DD-RSH-CAM run on rutile SnO2 (P4_2/mnm, #136), W atom occupying a Sn lattice site (remark: further charges may be stable) finished: zero phonon line (hole capture at charge +1) = 2.48 eV, relaxation energy (hole capture at charge +1) = 0.93 eV, mean phonon energy (hole capture at charge +1) = 81 meV, lower bound on the Huang Rhys factor (hole capture at charge +1) = 11.4, classical barrier to nonradiative capture (hole capture at charge +1) = 0.64 eV, emission peak if radiative (hole capture at charge +1) = 1.55 eV
r2SCAN run on Nb2NiAl3 (P63/mmc), (10-11) surface, ending in half a plane of Nb over 2 Al finished: work function = 4.3 eV
r2SCAN run on Y2Si2O7 (Pnma), (210) surface, ending in O over O and O finished: surface energy = 1.2 J/m²
r2SCAN+rVV10 with HSE06 band edges run on Ga4SnSb2Se (I-42m, #121), Sb-on-Sn antisite defect finished: transition level above valence band (+1/0) = 0.67 eV, transition level below conduction band (+1/0) = 0.00 eV
r2SCAN+rVV10 with HSE06 band edges run on AgInTeSe (Cc, #9), F atom occupying a Te lattice site finished: transition level above valence band (+1/0) = 0.91 eV, transition level below conduction band (+1/0) = 0.01 eV
r2SCAN with HSE06 band edges run on Cs2UO2(P2O7) (Pmmn, #59), vacant Cs site, 4f position, fractional coordinates 0.57, 0.25, 0.49 (remark: further charges may be stable) finished: transition level above valence band (0/-1) = 1.59 eV, transition level below conduction band (0/-1) = 2.76 eV
HSE06 run on diamond cubic Si (Fd-3m), C on Si's site next to N on Si's site (remark: shallow levels aren't counted) finished: highest stable charge = 0 e, lowest stable charge = -1 e
PBE0 run on m-HfO2, Mg atom occupying a Hf lattice site paired with a N atom occupying an O lattice site (remark: the host may rearrange around Mg_Hf–N_O(+5); Mg_Hf–N_O(+5) may not be converged; Mg_Hf–N_O(+3) has rearranged away from the named sites) finished: transition level above valence band (+5/+3) = 0.64 eV
HSE06 run on CaSnF6 (Fm-3m, #225), vacant F site finished: transition level above valence band (+1/0) = 5.27 eV, transition level below conduction band (+1/0) = 2.82 eV, transition level above valence band (0/-1) = 6.27 eV, transition level below conduction band (0/-1) = 1.83 eV
r2SCAN+rVV10 run on FeSe (P4/nmm, #129) finished: exfoliation energy = 20.0 meV/Å², exfoliation energy = 76 meV/atom, layer ionisation energy = 4.93 eV, layer electron affinity = 4.25 eV, layer thickness between outermost nuclei = 2.88 Å
r2SCAN with HSE06 band edges run on Al2Sn(BO3)2F2 (I4_1/amd, #141), Sb atom occupying a Sn lattice site (remark: further charges may be stable) finished: transition level above valence band (+1/0) = 3.43 eV, transition level below conduction band (+1/0) = 1.90 eV, transition level above valence band (0/-1) = 3.78 eV, transition level below conduction band (0/-1) = 1.55 eV, transition level above valence band (-1/-2) = 4.39 eV, transition level below conduction band (-1/-2) = 0.94 eV
r2SCAN run on cubic Laves phase EuAl2(111) surface, terminated by half a layer of Al, with Eu beneath finished: work function = 2.7 eV
r2SCAN with HSE06 band edges run on α-FeP4, C atom occupying a P lattice site, 4e site at (0.49, 0.22, 0.97), most favorable growth conditions for the defect finished: formation energy with Fermi level at valence band top (charge 0) = 2.29 eV, formation energy with Fermi level at valence band top (charge -1) = 3.07 eV
r2SCAN with HSE06 band edges run on Na2S2O3 (P21/c), F on O's site, site 4e at 0.16 0.7 0.12, in the growth that favours it most finished: formation energy with Fermi level in mid gap = 1.21 eV
r2SCAN run on Mg2Ni3P (R-3m), (10-11) surface, ending in half a plane of Mg over Ni finished: work function = 4.0 eV
HSE06 run on Ca6HfO8 (Fm-3m), interstitial Hf (remark: further charges may be stable) finished: transition level above valence band (0/-1) = 5.71 eV, transition level below conduction band (0/-1) = 0.14 eV
r2SCAN on a learned potential's paths run on Ti4Cu2O (Fd-3m, #227), Cu interstitial migration, path: the easiest finished: migration barrier = 0.51 eV
r2SCAN run on IrO2 (P4_2/mnm, #136), dilute Te impurity (remark: it replaces Ir; with a chemical potential of -0.65 eV for the replaced atom) finished: heat of solution from its element = 0.34 eV
r2SCAN with HSE06 band edges run on BiCuW2O8 (P-1, #2), O interstitial (remark: further charges may be stable) finished: zero phonon line (electron capture at charge -1) = 1.73 eV, relaxation energy (electron capture at charge -1) = 0.45 eV, mean phonon energy (electron capture at charge -1) = 54 meV, lower bound on the Huang Rhys factor (electron capture at charge -1) = 8.3, classical barrier to nonradiative capture (electron capture at charge -1) = 0.91 eV, emission peak if radiative (electron capture at charge -1) = 1.28 eV
r2SCAN run on orthorhombic NiGe (Pnma, #62), dilute Bi impurity (remark: it replaces Ge; with a chemical potential of -0.23 eV for the replaced atom) finished: heat of solution from its element = 1.38 eV
r2SCAN with HSE06 band edges run on double perovskite Ba2MgMoO6, Al atom occupying a Mg lattice site, growth conditions giving the lowest defect formation energy (remark: further charges may be stable) finished: formation energy with Fermi level in mid gap = -0.80 eV
r2SCAN+rVV10 run on Mg0.25Zn0.75Te (P6_3mc, #186), random solid solution finished: energy of formation = -0.6 eV per atom
HSE06 run on Cu2ZnSiSeS3(001) surface (Cm, #8), terminated by half a layer of Cu, with 2 S beneath, from the bulk band edges finished: ionization potential = 5.5 eV
r2SCAN with HSE06 band edges run on skutterudite IrP3 (Im-3), Ir vacancy, in the growth that favours it most (remark: further charges may be stable) finished: formation energy with Fermi level in mid gap = 2.12 eV